Compound	Symmetry	System	Theory	Remark	Shortest Zn–As bond length, q = 0 [Å]
luzonite Ga3AlAs4	P-43m	interstitial Zn, an ordered alloy	r2SCAN	the guest may have taken a host atom's site	2.35